compound	space group	case	functional	remark	result
pristine W(110)	-	surface W atom (bonded to 10 W, and to I of the adsorbate; level with the adsorbate-free surface's top heavy atom; one of 10 alike) beside reacted SiI4 (split into Si (on W) and 4 × I (on W)), coverage = 0.88/nm2	r2SCAN ΔSCF on r2SCAN+rVV10 geometries	its lab check passed, but had no case like this; other products may be lower	core-level W 4f7/2 binding energy (from the Fermi level, calibrated to one measured line) 31.17 eV; core-level W 4f7/2 binding-energy shift (relative to the substrate's own line) -0.22 eV; initial-state part of the W 4f7/2 shift (relative to the substrate's own line) -0.10 eV; final-state (screening) part of the W 4f7/2 shift (relative to the substrate's own line) -0.12 eV
reaction Mo((CH3)3CN)2Cl2* + Zn* → Mo((CH3)3CN)2Cl* + ZnCl* on Mo(110) precovered with 14.3 Zn per nm²	-	lateral cell area: 1.75 nm²	rev-vdW-DF2	-	Mo-Cl distance in the transition state (breaking bond) 2.72 Å; Cl-Zn distance in the transition state (forming bond) 2.86 Å; magnitude of the transition state's imaginary frequency (rigid slab) 14 cm-1; net Bader charge on the adsorbate in the transition state -0.80 e
cleavage of the Si–O bond in the Al silicate model cluster Si(OH)₃-OAl(OH)₂(H₂O) by aqueous HF in the presence of H₃O⁺	-	3 additional explicit water molecules, 1 M preassociated etchant, associative pathway	r2SCAN-D4/SMD//B3LYP-D4	this method missed its lab check; the metal has fewer neighbors than in many solids, so may react far more easily than its film; the metal may hold too few waters; forms with a further bridge, which can be much lower, were left out	log10 of the Eyring rate per bond in s⁻¹ (25 °C, 1 mol/L of preassociated etchant) 3.9
Si₃N₄(0001) (β phase, OH: 6.0 nm⁻², NH: 6.0 nm⁻²)	-	C atom (in C8H25N4Zr; bonded to 3 H and N; one of 8 alike) of reacted Zr(NMe2)4 (turned into C8H25N4Zr (with H from the slab, on O)), coverage = 0.67/nm2	HSE06 ΔSCF on r2SCAN+rVV10 geometries	its lab check passed, but had no case like this; the surface is metastable, as it has a lower form; other products may be lower	core-level C 1s binding energy (from the vacuum level of the adsorbate-free surface, calibrated to one measured line) 291.05 eV
amorphous InGaZnO4	-	Ga atom (bonded to 4 O; 3.19 Å from the defect) at an O vacancy holding one H (charge -1; as H on metal; the missing O was bonded to 2 Ga and 1 Zn; nearest metals Ga at 1.5 Å, Ga at 1.5 Å, Zn at 2.0 Å, Zn at 3.8 Å and In at 3.8 Å)	LAK on r2SCAN geometries	such values missed their lab check; a learned potential made the glass; metals trap two of the electrons, and in HSE06 such forms are almost never as stable as charge +1	quadrupole coupling C_Q of ⁷¹Ga 12.8 MHz
interstitial F in amorphous In-Ga oxide (In:Ga = 1:2)	-	mean over sites	DD-PBE0 + transition-state theory with r2SCAN prefactors	a learned potential made the glass; not checked against measurements; a lower hop is often missed; one hop doesn't show how mobile it is	log10 of the lowest-barrier hop's rate per second (charge -1, F moves to another place, at 100 °C) -1.8; log10 of the lowest-barrier hop's rate per second (charge -1, F moves to another place, at 250 °C) 2.5; log10 of the lowest-barrier hop's rate per second (charge -1, F moves to another place, at 400 °C) 4.8
Hf in place of one Ti atom 0.4 Å below the Si/Ti-terminated TiSi(210) surface	-	axes b < c < a	BEEF-vdW on rescaled rev-vdW-DF2 geometries	the same calculation in rev-vdW-DF2 missed its lab check on pure metals	substitution energy (Hf taken from solid Hf, Ti returned to solid Ti) 0.15 eV; segregation energy (from the like site 5.1 Å deep, negative if this site is favored) 0.04 eV
breaking of the Si-Ge bond in a cluster model of SiGe, SiH₂(GeH₃)-GeH₃, on reaction with OH⁻ in the aqueous phase	-	2 additional explicit H₂O, etchant at 1 mol L⁻¹, associative reaction path	LC-ωPBE-D3(BJ)/SMD//B3LYP-D4	this method missed its lab check; ωB97M-V's barriers for Ge and SiGe are far above those from measured etch rates	Gibbs energy barrier at 25 °C (largest rise from the reactants or any minimum reached first) 51.3 kJ/mol; log10 of the Eyring rate per bond in s⁻¹ (25 °C, 1 mol/L of etchant) 3.8
amorphous In-Zn mixed oxide with a molar In-to-Zn ratio of 2:1	-	In atom (bonded to 4 O at 2.03 to 2.10 Å), defect-free, melt-quenched sample 6	HSE06 on r2SCAN geometries	such values missed their lab check, which had only other elements; a learned potential made the glass	quadrupole coupling C_Q of ¹¹⁵In 165 MHz
Ge4Se3S	P-1	interstitial Li, an ordered alloy, in the growth that favours it most, with chemical potentials relative to the elements of -2.18 eV for Li	r2SCAN+rVV10 with HSE06 band edges	a lower state may be missing; not checked against measurements	formation energy with Fermi level at valence band top (charge +1) 0.66 eV; formation energy with Fermi level in mid gap 1.39 eV
O vacancy beside 2 Y dopants that replace 2 Hf near the m-HfO₂(001)/amorphous SiO₂ interface	-	interface 1, 0.7 Å deep in the monoclinic HfO₂	HISS	one site in one model; a hybrid's energy for a metal is a doubtful reference; not checked against measurements	passivation reaction energy (negative if exothermic) exchanging atoms with hcp Y and hcp Hf (Fermi level at mid-gap of monoclinic HfO2) -0.66 eV
amorphous Ga-Zn oxide (Ga:Zn = 1:1)	-	O atom (bonded to 1 Ga and 3 Zn; 3.27 Å from the defect) at an O vacancy (charge +2; the missing O was bonded to 2 Ga and 1 Zn; nearest metals Zn at 2.0 Å, Ga at 2.2 Å, Ga at 2.9 Å, Zn at 3.3 Å and Ga at 3.5 Å)	HSE06 on r2SCAN geometries	such values missed their lab check; a learned potential made the glass	quadrupole coupling C_Q of ¹⁷O -3.07 MHz
HfO2	Pca21	Al on Hf's site next to interstitial H, charge -1, spin 1/2, about C1 symmetry, nucleus: Al with 6 O at 1.87 to 2.04 Å, part of the defect, 3.9 Å from the atom with the most spin	DD-PBE0 on HSE06 geometries	this charge is never the stable one; the electron may be partly the host's own; the isotropic part lacks core polarization	isotropic ²⁷Al hyperfine coupling a 1.20 MHz; axial ²⁷Al hyperfine coupling b (A∥ = a + 2b) 0.34 MHz
a-Ga₂O₃	-	O atom (neighbours Ga at 1.85 Å (which has 5 O), Ga at 1.89 Å (4 O), Ga at 1.90 Å (5 O); 2.39 Å from the defect) at an O vacancy (charge +2; the missing O was bonded to 4 Ga; nearest metals Ga at 2.0 Å, Ga at 2.1 Å, Ga at 2.5 Å, Ga at 2.7 Å and Ga at 3.1 Å)	HSE06 ΔSCF on r2SCAN geometries	not checked against measurements; a learned potential made the glass; without the cell's charged background, about 0.2 eV higher per unit of positive charge	core-level O 1s binding-energy shift (relative to its element's mean in the defect-free film) 0.38 eV
the gas-phase oxidative addition Cu(acac) + SiH2Cl2 → Cu(SiH2Cl)(acac)Cl	-	acac: acetylacetonate	r2SCAN-D4//ωB97X-D3(BJ)	the same calculation in ωB97M-V missed its lab check on transition metals' reaction enthalpies; a species has a lower, rearranged form; a species is a high-lying triplet, not what would really form	reaction enthalpy at 298 K 63.1 kJ/mol
gaseous Te(OiPr)2	-	name: diisopropoxotellurium	binary-encounter-Bethe (BEB) theory on Hartree-Fock orbitals with an ωB97M-V threshold	not checked against measurements	total electron-impact ionization cross section at 70 eV 23.0 Å²; total electron-impact ionization cross section at 100 eV 22.5 Å²; total electron-impact ionization cross section at 200 eV 17.9 Å²; total electron-impact ionization cross section at 500 eV 10.6 Å²; total electron-impact ionization cross section at 1000 eV 6.42 Å²